Calculated properties

Task: estimate the SevenNet-l3i5 (machine-learned potential) result for Ge₇Si₅C₂ (R3m).
Answer: incompressibility 83 GPa

Q: What does DFT-PBEsol give for MgCd₂ZnSe₄ (Amm2)?
A: The incompressibility is 53 GPa.

Q: What does MACE-MPA-0 (machine-learned potential) give for Sc₂InAlN₄ (R3m)?
A: The incompressibility is 196 GPa.

Q: What does DFT-PBEsol give for Co₇Cu (Fm3̄m)?
A: The incompressibility is 238 GPa.

Task: estimate the DFT-PBEsol result for löllingite (iron diarsenide).
Answer: incompressibility 160 GPa

Task: estimate the DFT-PBEsol result for MgZn₂Ge₃As₆ (C2).
Answer: incompressibility 64 GPa

Task: estimate the DFT-PBEsol result for Cu2HfSe3 (P21/m).
Answer: incompressibility 43 GPa

Q: What does PET-MAD-S 1.6 (machine-learned potential) give for Ti₂W₅ (R3̄m)?
A: The incompressibility is 205 GPa.

Task: estimate the MACE-MPA-0 (machine-learned potential) result for RhIn₂ (I4/mcm).
Answer: incompressibility 72 GPa

Task: estimate the DFT-PBEsol result for AgAu₃In₈ (Pm3̄m).
Answer: incompressibility 65 GPa

Q: What does DFT-PBEsol give for Pb₃Hf₂ZrO₉ (P3m1)?
A: The incompressibility is 137 GPa.

Q: What does DFT-PBEsol give for L12 LaPb₃?
A: The incompressibility is 56 GPa.

Q: What does PET-OMAD-S (machine-learned potential) give for Mg₃HgS₄ (P4̄3m)?
A: The incompressibility is 57 GPa.

Q: What does PET-MAD-S 1.6 (machine-learned potential) give for Na₂YBiTe₂Se₂ (P2/m)?
A: The incompressibility is 32 GPa.

Task: estimate the SevenNet-0 (machine-learned potential) result for LiAs3O8 (C2/m).
Answer: incompressibility 44 GPa

Q: What does DFT-PBEsol give for ScPd₂Zn₃ (P6/mmm)?
A: The incompressibility is 128 GPa.

Q: What does DFT-PBEsol give for Li2SrTiO4 (I-42m)?
A: The incompressibility is 85 GPa.

Task: estimate the PET-MAD-S 1.6 (machine-learned potential) result for Sn₂SiGe (Imm2).
Answer: incompressibility 54 GPa

Q: What does PET-MAD-S 1.6 (machine-learned potential) give for KMg4As3 (R-3m)?
A: The incompressibility is 35 GPa.

Q: What does PET-OMAD-S (machine-learned potential) give for Al₃N₂As (P6₃mc)?
A: The incompressibility is 124 GPa.

Task: estimate the DFT-PBEsol result for TiIrRuCu (Pmmm).
Answer: incompressibility 253 GPa

Task: estimate the DFT-PBEsol result for ScYN2 (P4mm).
Answer: incompressibility 183 GPa

Task: estimate the PET-OMat-S (machine-learned potential) result for GaAl2PAs2 (Immm).
Answer: incompressibility 80 GPa

Q: What does MACE-MPA-0 (machine-learned potential) give for Ti4Zn (I4/mmm)?
A: The incompressibility is 117 GPa.